InGaZnO4 in a low-density amorphous state at 5.53 g/cm³, O atom (neighbours Ga at 1.83 Å (which has 4 O), Zn at 1.91 Å (4 O), In at 2.13 Å (5 O); 3.3 Å from the defect) at an O vacancy holding one H (charge -1; as H on metal; the missing O was bonded to 1 Ga and 2 Zn; nearest metals Ga at 1.6 Å, Zn at 2.4 Å, Zn at 2.8 Å, Zn at 3.3 Å and Ga at 3.3 Å)
functional: HSE06 on r2SCAN geometries
remark: such values missed their lab check; a learned potential made the glass; metals trap two of the electrons, and in HSE06 such forms are almost never as stable as charge +1
NQCC C_Q for ¹⁷O: 3.72 MHz
EFG asymmetry parameter η: 0.80

amorphous mixed oxide of indium, gallium and zinc in the atomic proportions 3:2:1, O atom (bonded to 3 In; 3.08 Å from the defect) at an O vacancy holding one H (charge +1; as H on metal; the missing O was bonded to 2 In, 1 Ga and 1 Zn; nearest metals Ga at 1.9 Å, Zn at 2.5 Å, In at 2.7 Å, In at 3.1 Å and In at 3.6 Å)
functional: LAK on r2SCAN geometries
remark: such values missed their lab check; a learned potential made the glass
NQCC C_Q for ¹⁷O: 4.76 MHz

amorphous indium gallium oxide with an atomic In:Ga ratio of 1:5, O atom (bonded to 1 In and 3 Ga; 2.65 Å from the defect) at an O vacancy holding one H (charge +1; as H on metal; the missing O was bonded to 3 Ga; nearest metals Ga at 1.9 Å, Ga at 2.1 Å, Ga at 2.3 Å, In at 3.0 Å and Ga at 3.4 Å)
functional: HSE06 on r2SCAN geometries
remark: such values missed their lab check; a learned potential made the glass; the sign means little, as η is near 1
NQCC C_Q for ¹⁷O: 1.13 MHz

amorphous gallium zinc oxide with an atomic Ga:Zn ratio of 2:1, O atom (bonded to 2 Ga and 1 Zn; 2.45 Å from the defect) at an O vacancy holding two H (charge 0; as two H on metals; the missing O was bonded to 3 Ga; nearest metals Ga at 1.6 Å, Ga at 2.2 Å, Ga at 3.1 Å, Zn at 3.2 Å and Ga at 3.3 Å)
functional: DFT (r2SCAN)
remark: such values missed their lab check; a learned potential made the glass
NQCC C_Q for ¹⁷O: 4.93 MHz
EFG asymmetry parameter η: 0.83